DFT results

[rev-vdW-DF2] HCHO* → CH2* + O* step on the (001) face of Al/Cu-terminated η2-CuAl, indexed with b < c < a: carbon-oxygen distance in the activated complex (bond being broken) = 2.33 angstrom, rigid-slab imaginary frequency at the first-order saddle point, given as a positive number = 245 cm^-1, net charge on the adsorbate at the saddle point (Bader partitioning) = -2.13 e, zero-point energy correction to the forward activation energy = -0.10 eV
[rev-vdW-DF2] CO2* → CO* + O* on Ir(211) precovered with 7.3 × 10¹⁴ CO cm⁻², 1.09 nm² cell (remark: the layer has a lower arrangement that the search missed; the barrier may be too high, as the path starts above the reactants' lowest state; counts from the reactant's rearranged layer): carbon-oxygen distance in the activated complex (bond being broken) = 1.72 angstrom, rigid-slab imaginary frequency at the first-order saddle point, given as a positive number = 396 cm^-1, net charge on the adsorbate at the saddle point (Bader partitioning) = -0.75 e, zero-point energy correction to the forward activation energy = -0.07 eV